Simulation summary

formula & case & functional & remark & result \\
\hline
In-Ga-Zn oxide (amorphous, 1:3:6 metal atomic ratio) & O atom (bonded to 1 Ga and 3 Zn; 2.75 Å from the defect) at interstitial H (charge +1; as a hydroxyl; nearest metals Zn at 2.4 Å, Zn at 2.4 Å, Zn at 2.5 Å, In at 2.8 Å and Ga at 2.8 Å) & r2SCAN & not checked against measurements; a learned potential made the glass; includes a lasting rearrangement of the glass; without the cell's charged background, about 0.2 eV higher per unit of positive charge; with the core hole its sign may differ & O 1s binding energy shift in the initial-state approximation, relative to the O mean in the pristine film 0.28 eV; O 1s BE shift (initial state only, same atom, defective minus pristine) -0.02 eV \\
amorphous Ga-Zn-O with Ga:Zn = 1:2 & O atom (bonded to 2 Ga and 2 Zn; 3.52 Å from the defect) at an O vacancy (charge +2; the missing O was bonded to 1 Ga and 2 Zn; nearest metals Zn at 2.3 Å, Zn at 2.6 Å, Ga at 2.9 Å, Zn at 3.1 Å and Zn at 3.1 Å) & r2SCAN & not checked against measurements; a learned potential made the glass; without the cell's charged background, about 0.2 eV higher per unit of positive charge; with the core hole its sign may differ & O 1s binding energy shift in the initial-state approximation, relative to the O mean in the pristine film 0.93 eV; O 1s BE shift (initial state only, same atom, defective minus pristine) 0.11 eV \\
amorphous In-Ga-Zn oxide (In:Ga:Zn = 1:3:2) & O atom (bonded to 2 Ga and 1 Zn; 2.25 Å from the defect) at interstitial H (charge +1; as a hydroxyl; nearest metals Ga at 2.4 Å, Zn at 2.6 Å, In at 3.0 Å, Ga at 3.1 Å and Zn at 3.3 Å) & r2SCAN & not checked against measurements; a learned potential made the glass; without the cell's charged background, about 0.2 eV higher per unit of positive charge; with the core hole its sign may differ & O 1s binding energy shift in the initial-state approximation, relative to the O mean in the pristine film 0.86 eV; O 1s BE shift (initial state only, same atom, defective minus pristine) 0.65 eV \\
In-Ga-Zn oxide (amorphous, 2:1:3 metal atomic ratio) & O atom (bonded to 3 In and 1 Zn; 3.28 Å from the defect) at an O vacancy (charge 0; the missing O was bonded to 2 In, 1 Ga and 1 Zn; nearest metals In at 2.3 Å, In at 2.4 Å, Zn at 2.5 Å, Ga at 3.0 Å and Zn at 3.2 Å) & r2SCAN & not checked against measurements; a learned potential made the glass; with the core hole its sign may differ & O 1s binding energy shift in the initial-state approximation, relative to the O mean in the pristine film 0.01 eV; O 1s BE shift (initial state only, same atom, defective minus pristine) 0.15 eV \\
amorphous In-Ga-O with In:Ga = 3:1 & O atom (bonded to 4 In; 3.83 Å from the defect) at interstitial H (charge +1; as a hydroxyl; nearest metals In at 2.7 Å, In at 2.7 Å, In at 2.8 Å, Ga at 3.1 Å and In at 3.5 Å) & r2SCAN & not checked against measurements; a learned potential made the glass; without the cell's charged background, about 0.2 eV higher per unit of positive charge; with the core hole its sign may differ & O 1s binding energy shift in the initial-state approximation, relative to the O mean in the pristine film 0.13 eV; O 1s BE shift (initial state only, same atom, defective minus pristine) -0.01 eV \\
In-Ga-Zn oxide (amorphous, 5:1:6 metal atomic ratio) & O atom (bonded to 2 In and 2 Zn; 3.16 Å from the defect) at an O vacancy (charge +2; the missing O was bonded to 2 In and 2 Zn; nearest metals Zn at 2.1 Å, In at 2.2 Å, In at 2.6 Å, Zn at 2.8 Å and Zn at 3.1 Å) & r2SCAN & not checked against measurements; a learned potential made the glass; without the cell's charged background, about 0.2 eV higher per unit of positive charge; with the core hole its sign may differ & O 1s binding energy shift in the initial-state approximation, relative to the O mean in the pristine film 0.42 eV; O 1s BE shift (initial state only, same atom, defective minus pristine) 0.40 eV \\
amorphous In-Ga-Zn oxide (In:Ga:Zn = 2:1:1) & O atom (neighbours Ga at 1.87 Å (which has 5 O), In at 2.08 Å (4 O), In at 2.21 Å (5 O); 1.61 Å from the defect) at an O vacancy (charge +2; the missing O was bonded to 2 In, 1 Ga and 1 Zn; nearest metals In at 2.1 Å, Ga at 2.4 Å, In at 2.7 Å, Zn at 2.7 Å and In at 3.5 Å) & r2SCAN & not checked against measurements; a learned potential made the glass; without the cell's charged background, about 0.2 eV higher per unit of positive charge; with the core hole its sign may differ & O 1s binding energy shift in the initial-state approximation, relative to the O mean in the pristine film 0.64 eV; O 1s BE shift (initial state only, same atom, defective minus pristine) 0.68 eV \\
In-Ga-Zn oxide (amorphous, 4:1:1 metal atomic ratio) & O atom (neighbours In at 2.09 Å (which has 6 O), In at 2.10 Å (5 O), In at 2.11 Å (6 O)), undefected host, quenched structure no. 5 & r2SCAN & not checked against measurements; a learned potential made the glass & O 1s binding energy shift in the initial-state approximation, relative to the O mean in the pristine film -0.35 eV \\
a-In2O3 & O atom (bonded to 4 In; 3.75 Å from the defect) at interstitial H (charge -1; as H on metal; nearest metals In at 2.1 Å, In at 2.2 Å, In at 2.4 Å, In at 2.5 Å and In at 3.2 Å) & r2SCAN & not checked against measurements; a learned potential made the glass; usually not the lowest form at this charge; includes a lasting rearrangement of the glass; without the cell's charged background, about 0.2 eV higher per unit of positive charge; with the core hole its sign may differ & O 1s binding energy shift in the initial-state approximation, relative to the O mean in the pristine film -0.02 eV; O 1s BE shift (initial state only, same atom, defective minus pristine) -0.37 eV \\
amorphous Ga-Zn-O with Ga:Zn = 1:1 & O atom (bonded to 2 Ga and 2 Zn; 3.12 Å from the defect) at interstitial H (charge -1; as H on metal; nearest metals Zn at 1.6 Å, Zn at 2.2 Å, Zn at 2.4 Å, Zn at 2.8 Å and Ga at 2.8 Å) & r2SCAN & not checked against measurements; a learned potential made the glass; usually not the lowest form at this charge; includes a lasting rearrangement of the glass; without the cell's charged background, about 0.2 eV higher per unit of positive charge; with the core hole its sign may differ & O 1s binding energy shift in the initial-state approximation, relative to the O mean in the pristine film 0.73 eV; O 1s BE shift (initial state only, same atom, defective minus pristine) -0.05 eV \\
In-Ga-Zn oxide (amorphous, 3:1:2 metal atomic ratio) & O atom (bonded to 2 In and 2 Zn; 3.81 Å from the defect) (the higher in shift of 2 such) at an O vacancy (charge +2; the missing O was bonded to 1 In, 1 Ga and 1 Zn; nearest metals Zn at 1.8 Å, Ga at 2.0 Å, In at 2.6 Å, In at 3.3 Å and In at 3.4 Å) & r2SCAN & not checked against measurements; a learned potential made the glass; the structure isn't a minimum in HSE06; without the cell's charged background, about 0.2 eV higher per unit of positive charge; with the core hole its sign may differ & O 1s binding energy shift in the initial-state approximation, relative to the O mean in the pristine film 0.03 eV; O 1s BE shift (initial state only, same atom, defective minus pristine) -0.11 eV \\
amorphous In-Zn oxide (In:Zn = 1:2) & O atom (bonded to 2 In and 2 Zn; 3.16 Å from the defect) at an O vacancy holding two H (charge 0; as two H on metals; the missing O was bonded to 2 In and 2 Zn; nearest metals In at 2.1 Å, Zn at 2.2 Å, Zn at 2.4 Å, In at 2.8 Å and Zn at 3.0 Å) & r2SCAN & not checked against measurements; a learned potential made the glass; includes a lasting rearrangement of the glass; with the core hole its sign may differ & O 1s binding energy shift in the initial-state approximation, relative to the O mean in the pristine film 0.19 eV; O 1s BE shift (initial state only, same atom, defective minus pristine) 0.13 eV \\